CuAl2 (I4/mcm), Os on Al's site by r2SCAN → Bader charge of Os -2.27 e, magnetic moment of Os 0 μB, relaxation volume -5.4 Å³, shortest Os-Al distance 2.47 Å, shortest Os-Cu distance 2.72 Å
TiSi (Pnma), Os migration by the interstitial mechanism, axes b < c < a by r2SCAN → Bader charge of Os (at the transition state) -1.86 e, magnetic moment of Os (at the transition state) 0 μB, relaxation volume (at the transition state) 24.2 Å³, shortest Os-Ti distance (at the transition state) 2.11 Å, shortest Os-Si distance (at the transition state) 2.26 Å
Ti2CN (I41/amd, #141), Os interstitial migration, alloy with an ordered atomic arrangement by r2SCAN → Bader charge of Os (in the lowest state) 0.16 e, magnetic moment of Os (in the lowest state) 0 μB, relaxation volume (in the lowest state) 26.3 Å³, shortest Os-N distance (in the lowest state) 1.92 Å, shortest Os-C distance (in the lowest state) 1.92 Å, shortest Os-Ti distance (in the lowest state) 2.10 Å
NbSi2 (P6222, #180), Os interstitial migration by r2SCAN → Bader charge of Os (in the lowest state) -2.96 e, magnetic moment of Os (in the lowest state) 0 μB, relaxation volume (in the lowest state) 22.9 Å³, shortest Os-Si distance (in the lowest state) 2.23 Å, shortest Os-Nb distance (in the lowest state) 2.73 Å